Calculated properties

| Compound | Space group | Method | Formation energy per atom [eV/atom] |
|---|---|---|---|
| monoclinic K₂TiS₃ | C2/c | DFT-r2SCAN | -1.60 |